Calculated properties

Crystal	Space group	Method	Result
FrLiWO4	I-4	r²SCAN+U	field gradient Vzz (W) 0.086 ×10²¹ V/m²; field gradient's asymmetry (W) 0.00; field gradient Vzz (O) 1.10 ×10²¹ V/m²; field gradient's asymmetry (O) 0.14; quadrupole coupling size (O) 0.680 MHz; highest NQR line (O) 0.203 MHz
Lu5Si3C	P63/mcm	r2SCAN meta-GGA	field gradient Vzz (Si) 3.80 ×10²¹ V/m²; field gradient's asymmetry (Si) 0.26; field gradient Vzz (C) -0.90 ×10²¹ V/m²; field gradient's asymmetry (C) 0.00
hexagonal WCoP	P-62m, no. 189	r2SCAN meta-GGA	field gradient Vzz (W) -22.6 ×10²¹ V/m²; field gradient's asymmetry (W) 0.13; field gradient Vzz (Co) -1.16 ×10²¹ V/m²; field gradient's asymmetry (Co) 0.98; quadrupole coupling size (Co) 11.8 MHz; highest NQR line (Co) 2.27 MHz
rhombohedral Bi6AtO12	R-3, no. 148	r²SCAN+rVV10	field gradient Vzz (Bi) -21.6 ×10²¹ V/m²; field gradient's asymmetry (Bi) 0.68; quadrupole coupling size (Bi) 220 MHz; highest NQR line (Bi) 35.3 MHz; field gradient Vzz (At) -1.33 ×10²¹ V/m²; field gradient's asymmetry (At) 0.00
tetragonal YRu2B2	I4/mmm, no. 139	r2SCAN meta-GGA	field gradient Vzz (B) 1.73 ×10²¹ V/m²; field gradient's asymmetry (B) 0.00; quadrupole coupling size (B) 1.70 MHz; highest NQR line (B) 0.851 MHz
triclinic C9H17NO2	P-1, no. 2	r²SCAN+rVV10	field gradient Vzz (N) 2.53 ×10²¹ V/m²; field gradient's asymmetry (N) 0.21; quadrupole coupling size (N) 1.25 MHz; highest NQR line (N) 1.01 MHz
orthorhombic manganese carbonate (MnCO3)	Pnma, no. 62	r²SCAN+U	field gradient Vzz (Mn) 2.18 ×10²¹ V/m²; field gradient's asymmetry (Mn) 0.37; quadrupole coupling size (Mn) 17.4 MHz; highest NQR line (Mn) 5.08 MHz; field gradient Vzz (C) 3.07 ×10²¹ V/m²; field gradient's asymmetry (C) 0.04
monoclinic La2Ni2Zn3Al	Cm, no. 8	r2SCAN meta-GGA	field gradient Vzz (Al) 1.75 ×10²¹ V/m²; field gradient's asymmetry (Al) 0.09; quadrupole coupling size (Al) 6.19 MHz; highest NQR line (Al) 1.85 MHz
orthorhombic La3Ru2Sn2	Immm, no. 71	r2SCAN meta-GGA	field gradient Vzz (Ru) 15.0 ×10²¹ V/m²; field gradient's asymmetry (Ru) 0.41; quadrupole coupling size (Ru) 167 MHz; highest NQR line (Ru) 48.7 MHz; field gradient Vzz (Sn) -5.79 ×10²¹ V/m²; field gradient's asymmetry (Sn) 0.64
orthorhombic Na3RaAs2	Immm, no. 71	r²SCAN+rVV10	field gradient Vzz (Ra) 28.2 ×10²¹ V/m²; field gradient's asymmetry (Ra) 0.45
orthorhombic UVC2	Pnma, no. 62	r2SCAN meta-GGA	field gradient Vzz (V) 2.81 ×10²¹ V/m²; field gradient's asymmetry (V) 0.62; quadrupole coupling size (V) 3.53 MHz; highest NQR line (V) 0.726 MHz
tetragonal Ba2PdAg3In4	P-4m2, no. 115	r2SCAN meta-GGA	field gradient Vzz (Ba) 0.70 ×10²¹ V/m²; field gradient's asymmetry (Ba) 0.75; quadrupole coupling size (Ba) 3.98 MHz; highest NQR line (Ba) 2.17 MHz; field gradient Vzz (Pd) 6.27 ×10²¹ V/m²; field gradient's asymmetry (Pd) 0.00
orthorhombic strontium zinc oxysulfide (SrZnOS)	Pbca, no. 61	r2SCAN meta-GGA	field gradient Vzz (S) 5.40 ×10²¹ V/m²; field gradient's asymmetry (S) 0.91; quadrupole coupling size (S) 9.06 MHz; highest NQR line (S) 5.11 MHz
trigonal La6MnSn2S14	P3, no. 143	r2SCAN meta-GGA	field gradient Vzz (Mn) -0.062 ×10²¹ V/m²; field gradient's asymmetry (Mn) 0.00; quadrupole coupling size (Mn) 0.496 MHz; highest NQR line (Mn) 0.149 MHz
monoclinic Er(OH)2Cl	P21/m, no. 11	r²SCAN+rVV10	field gradient Vzz (Cl) -4.98 ×10²¹ V/m²; field gradient's asymmetry (Cl) 0.52; quadrupole coupling size (Cl) 9.83 MHz; highest NQR line (Cl) 5.13 MHz
rhombohedral rubidium hexafluorobromate (RbBrF6)	R-3, no. 148	r2SCAN meta-GGA	field gradient Vzz (Rb) 1.14 ×10²¹ V/m²; field gradient's asymmetry (Rb) 0.00; quadrupole coupling size (Rb) 3.67 MHz; highest NQR line (Rb) 1.83 MHz; field gradient Vzz (Br) 0.85 ×10²¹ V/m²; field gradient's asymmetry (Br) 0.00
rhombohedral LaPd4ZnAl2	R-3m, no. 166	r2SCAN meta-GGA	field gradient Vzz (La) -12.4 ×10²¹ V/m²; field gradient's asymmetry (La) 0.00; quadrupole coupling size (La) 61.8 MHz; highest NQR line (La) 13.2 MHz; field gradient Vzz (Zn) 0.83 ×10²¹ V/m²; field gradient's asymmetry (Zn) 0.00
La3ScMg2	P4/mmm	r2SCAN meta-GGA	field gradient Vzz (Sc) 1.54 ×10²¹ V/m²; field gradient's asymmetry (Sc) 0.00; quadrupole coupling size (Sc) 8.18 MHz; highest NQR line (Sc) 1.75 MHz; field gradient Vzz (Mg) -0.29 ×10²¹ V/m²; field gradient's asymmetry (Mg) 0.00
orthorhombic Ca2RuPdSn4	Amm2, no. 38	r2SCAN meta-GGA	field gradient Vzz (Ru) -4.42 ×10²¹ V/m²; field gradient's asymmetry (Ru) 0.58; quadrupole coupling size (Ru) 49.2 MHz; highest NQR line (Ru) 13.9 MHz; field gradient Vzz (Pd) 3.37 ×10²¹ V/m²; field gradient's asymmetry (Pd) 0.71
trigonal LaYCu2Ga2	P-3m1, no. 164	r2SCAN meta-GGA	field gradient Vzz (Cu) 5.60 ×10²¹ V/m²; field gradient's asymmetry (Cu) 0.00; quadrupole coupling size (Cu) 29.8 MHz; highest NQR line (Cu) 14.9 MHz; field gradient Vzz (Ga) 9.27 ×10²¹ V/m²; field gradient's asymmetry (Ga) 0.00
monoclinic Ca6P2NBr3	C2/m, no. 12	r²SCAN+rVV10	field gradient Vzz (P) 1.29 ×10²¹ V/m²; field gradient's asymmetry (P) 0.02; field gradient Vzz (N) 1.19 ×10²¹ V/m²; field gradient's asymmetry (N) 0.00; quadrupole coupling size (N) 0.591 MHz; highest NQR line (N) 0.443 MHz
MgNi3Zn4	P4/mmm	r2SCAN meta-GGA	field gradient Vzz (Mg) 1.24 ×10²¹ V/m²; field gradient's asymmetry (Mg) 0.00; quadrupole coupling size (Mg) 5.96 MHz; highest NQR line (Mg) 1.79 MHz; field gradient Vzz (Zn) 1.23 ×10²¹ V/m²; field gradient's asymmetry (Zn) 0.81
monoclinic Sr3MgI6Br2	C2/m, no. 12	r²SCAN+rVV10	field gradient Vzz (Mg) -0.31 ×10²¹ V/m²; field gradient's asymmetry (Mg) 0.56; quadrupole coupling size (Mg) 1.51 MHz; highest NQR line (Mg) 0.430 MHz; field gradient Vzz (Br) -8.21 ×10²¹ V/m²; field gradient's asymmetry (Br) 0.77
CaAg2O4	Pbcm	r2SCAN meta-GGA	field gradient Vzz (Ag) -4.89 ×10²¹ V/m²; field gradient's asymmetry (Ag) 0.77; field gradient Vzz (Ca) -2.78 ×10²¹ V/m²; field gradient's asymmetry (Ca) 0.67; quadrupole coupling size (Ca) 2.74 MHz; highest NQR line (Ca) 0.560 MHz
trigonal Ac3Ni2MnO9	P-3m1, no. 164	r²SCAN+U	field gradient Vzz (Ni) -0.14 ×10²¹ V/m²; field gradient's asymmetry (Ni) 0.00; quadrupole coupling size (Ni) 0.562 MHz; highest NQR line (Ni) 0.281 MHz; field gradient Vzz (Mn) -0.10 ×10²¹ V/m²; field gradient's asymmetry (Mn) 0.00
LaScRh	P4/nmm	r2SCAN meta-GGA	field gradient Vzz (La) 13.4 ×10²¹ V/m²; field gradient's asymmetry (La) 0.00; quadrupole coupling size (La) 66.6 MHz; highest NQR line (La) 14.3 MHz; field gradient Vzz (Sc) 2.04 ×10²¹ V/m²; field gradient's asymmetry (Sc) 0.00
rhombohedral K2SrHgCl6	R3, no. 146	r²SCAN+rVV10	field gradient Vzz (Sr) 1.57 ×10²¹ V/m²; field gradient's asymmetry (Sr) 0.00; quadrupole coupling size (Sr) 11.6 MHz; highest NQR line (Sr) 1.93 MHz
orthorhombic ZrPt5	Cmmm, no. 65	r2SCAN meta-GGA	field gradient Vzz (Zr) 1.97 ×10²¹ V/m²; field gradient's asymmetry (Zr) 0.69; quadrupole coupling size (Zr) 8.40 MHz; highest NQR line (Zr) 2.34 MHz
orthorhombic FeZr2F11	Ibam, no. 72	r²SCAN+U	field gradient Vzz (Fe) 9.99 ×10²¹ V/m²; field gradient's asymmetry (Fe) 0.35; field gradient Vzz (Zr) -4.38 ×10²¹ V/m²; field gradient's asymmetry (Zr) 0.60; quadrupole coupling size (Zr) 18.6 MHz; highest NQR line (Zr) 5.27 MHz
monoclinic KPHSe3	C2/m, no. 12	r²SCAN+rVV10	field gradient Vzz (H) 0.36 ×10²¹ V/m²; field gradient's asymmetry (H) 0.25; quadrupole coupling size (H) 0.025 MHz; highest NQR line (H) 0.020 MHz
rhombohedral RbNaB2Cl8	R-3m, no. 166	r²SCAN+rVV10	field gradient Vzz (Rb) 0.78 ×10²¹ V/m²; field gradient's asymmetry (Rb) 0.00; quadrupole coupling size (Rb) 2.52 MHz; highest NQR line (Rb) 1.26 MHz; field gradient Vzz (Na) -0.45 ×10²¹ V/m²; field gradient's asymmetry (Na) 0.00
triclinic CaFe4(PO4)4	P1, no. 1	r²SCAN+U	field gradient Vzz (Ca) 5.42 ×10²¹ V/m²; field gradient's asymmetry (Ca) 0.57; quadrupole coupling size (Ca) 5.35 MHz; highest NQR line (Ca) 1.11 MHz